{"formula": "amorphous ternary oxide containing indium and zinc in a mole ratio of 5 to 1", "case": "11 O atoms (those within 4 Å of the defect) at interstitial H (charge -1; as H on metal; nearest metals In at 1.7 Å, In at 2.5 Å, In at 3.1 Å, In at 3.3 Å and In at 3.4 Å)", "xc": "r²SCAN", "remark": "not checked against measurements; a learned potential made the glass; usually not the lowest form at this charge; includes a lasting rearrangement of the glass; without the cell's charged background, about 0.2 eV higher per unit of positive charge", "average initial-state O 1s BE shift vs. the same atoms in the defect-free cell [eV]": -0.05}
{"formula": "amorphous ternary oxide containing indium and gallium in a mole ratio of 1 to 1", "case": "14 O atoms (those within 4 Å of the defect) at an O vacancy holding one H (charge +1; as H on metal; the missing O was bonded to 1 In and 2 Ga; nearest metals Ga at 1.6 Å, In at 2.1 Å, Ga at 2.1 Å, In at 3.5 Å and Ga at 3.7 Å)", "xc": "r²SCAN", "remark": "not checked against measurements; a learned potential made the glass; without the cell's charged background, about 0.2 eV higher per unit of positive charge", "average initial-state O 1s BE shift vs. the same atoms in the defect-free cell [eV]": 0.24}
{"formula": "amorphous ternary oxide containing indium and zinc in a mole ratio of 2 to 1", "case": "96 O atoms, defect-free, quenched sample 8", "xc": "r²SCAN", "remark": "not checked against measurements; a learned potential made the glass", "mean initial-state 1s binding energy of the 10 O atoms bound to 2 In and 1 Zn minus that of all O atoms [eV]": -0.39, "mean initial-state 1s binding energy of the 19 O atoms bound to 2 In and 2 Zn minus that of all O atoms [eV]": 0.01, "site-averaged O 1s binding energy shift ΔE_B neglecting final-state effects for the 11 atoms with a first coordination shell of 3 In, relative to the overall O average [eV]": -0.12, "mean initial-state 1s binding energy of the 29 O atoms bound to 3 In and 1 Zn minus that of all O atoms [eV]": 0.13, "site-averaged O 1s binding energy shift ΔE_B neglecting final-state effects for the 19 atoms with a first coordination shell of 4 In, relative to the overall O average [eV]": 0.13, "mean initial-state 1s binding energy of the 4 O atoms bound to 1 In and 3 Zn minus that of all O atoms [eV]": -0.01}
{"formula": "amorphous ternary oxide containing indium and zinc in a mole ratio of 1 to 3", "case": "11 O atoms (those within 4 Å of the defect) at an O vacancy (charge +2; the missing O was bonded to 2 In and 1 Zn; nearest metals In at 2.4 Å, In at 2.4 Å, Zn at 2.7 Å, Zn at 3.0 Å and Zn at 3.4 Å)", "xc": "r²SCAN", "remark": "not checked against measurements; a learned potential made the glass; without the cell's charged background, about 0.2 eV higher per unit of positive charge", "average initial-state O 1s BE shift vs. the same atoms in the defect-free cell [eV]": -0.04}
{"formula": "amorphous ternary oxide containing indium and gallium in a mole ratio of 2 to 1", "case": "13 O atoms (those within 4 Å of the defect) at an O vacancy holding one H (charge -1; as H on metal; the missing O was bonded to 1 In and 2 Ga; nearest metals Ga at 1.8 Å, Ga at 2.0 Å, In at 2.4 Å, Ga at 2.8 Å and In at 3.1 Å)", "xc": "r²SCAN", "remark": "not checked against measurements; a learned potential made the glass; it may ionize in a larger cell; metals trap two of the electrons, and in HSE06 such forms are almost never as stable as charge +1; without the cell's charged background, about 0.2 eV higher per unit of positive charge", "average initial-state O 1s BE shift vs. the same atoms in the defect-free cell [eV]": -0.12}
{"formula": "amorphous indium gallium zinc oxide with an atomic ratio of In:Ga:Zn = 10:1:1", "case": "11 O atoms (those within 4 Å of the defect) at an O vacancy (charge 0; the missing O was bonded to 3 In; nearest metals In at 2.1 Å, In at 2.2 Å, In at 2.8 Å, In at 3.6 Å and In at 3.6 Å)", "xc": "r²SCAN", "remark": "not checked against measurements; a learned potential made the glass; it may ionize in a larger cell; includes a lasting rearrangement of the glass", "average initial-state O 1s BE shift vs. the same atoms in the defect-free cell [eV]": 0.06}
{"formula": "amorphous indium gallium zinc oxide with an atomic ratio of In:Ga:Zn = 3:1:1", "case": "10 non-hydroxyl O atoms (those within 4 Å of the defect) at interstitial H (charge -1; as a hydroxyl; nearest metals Ga at 2.4 Å, Ga at 2.4 Å, In at 3.0 Å, In at 3.0 Å and Zn at 3.3 Å)", "xc": "r²SCAN", "remark": "not checked against measurements; a learned potential made the glass; metals trap two of the electrons, and in HSE06 such forms are almost never as stable as charge +1; includes a lasting rearrangement of the glass; without the cell's charged background, about 0.2 eV higher per unit of positive charge", "average initial-state O 1s BE shift vs. the same atoms in the defect-free cell [eV]": -0.05}
{"formula": "amorphous indium gallium zinc oxide with an atomic ratio of In:Ga:Zn = 3:1:2", "case": "12 O atoms (those within 4 Å of the defect) at an O vacancy (charge 0; the missing O was bonded to 3 In and 1 Ga; nearest metals In at 1.9 Å, In at 2.1 Å, In at 2.3 Å, Ga at 2.9 Å and Zn at 3.3 Å)", "xc": "r²SCAN", "remark": "not checked against measurements; a learned potential made the glass", "average initial-state O 1s BE shift vs. the same atoms in the defect-free cell [eV]": -0.04}
{"formula": "amorphous indium gallium zinc oxide with an atomic ratio of In:Ga:Zn = 1:3:6", "case": "12 O atoms (those within 4 Å of the defect) at an O vacancy (charge 0; the missing O was bonded to 1 In, 1 Ga and 2 Zn; nearest metals Zn at 1.6 Å, Zn at 1.7 Å, In at 2.2 Å, Ga at 2.4 Å and Zn at 2.8 Å)", "xc": "r²SCAN", "remark": "not checked against measurements; a learned potential made the glass", "average initial-state O 1s BE shift vs. the same atoms in the defect-free cell [eV]": 0.04}
{"formula": "amorphous ternary oxide containing gallium and zinc in a mole ratio of 5 to 1", "case": "13 O atoms (those within 4 Å of the defect) at an O vacancy (charge 0; the missing O was bonded to 1 Ga and 2 Zn; nearest metals Ga at 1.5 Å, Zn at 1.6 Å, Zn at 2.5 Å, Ga at 3.2 Å and Ga at 3.5 Å)", "xc": "r²SCAN", "remark": "not checked against measurements; a learned potential made the glass", "average initial-state O 1s BE shift vs. the same atoms in the defect-free cell [eV]": 0.00}
{"formula": "amorphous ternary oxide containing indium and zinc in a mole ratio of 1 to 2", "case": "84 O atoms, defect-free, quenched sample 3", "xc": "r²SCAN", "remark": "not checked against measurements; a learned potential made the glass", "mean initial-state 1s binding energy of the 35 O atoms bound to 2 In and 2 Zn minus that of all O atoms [eV]": 0.09, "mean initial-state 1s binding energy of the 8 O atoms bound to 3 In and 1 Zn minus that of all O atoms [eV]": 0.02, "site-averaged O 1s binding energy shift ΔE_B neglecting final-state effects for the 3 atoms with a first coordination shell of 4 In, relative to the overall O average [eV]": -0.03, "mean initial-state 1s binding energy of the 19 O atoms bound to 1 In and 3 Zn minus that of all O atoms [eV]": -0.12, "site-averaged O 1s binding energy shift ΔE_B neglecting final-state effects for the 11 atoms with a first coordination shell of 4 Zn, relative to the overall O average [eV]": 0.06}
{"formula": "amorphous ternary oxide containing indium and gallium in a mole ratio of 3 to 1", "case": "13 O atoms (those within 4 Å of the defect) at an O vacancy (charge +2; the missing O was bonded to 4 In; nearest metals In at 2.2 Å, In at 2.4 Å, In at 2.7 Å, In at 2.7 Å and In at 3.3 Å)", "xc": "r²SCAN", "remark": "not checked against measurements; a learned potential made the glass; includes a lasting rearrangement of the glass; without the cell's charged background, about 0.2 eV higher per unit of positive charge", "average initial-state O 1s BE shift vs. the same atoms in the defect-free cell [eV]": 0.04}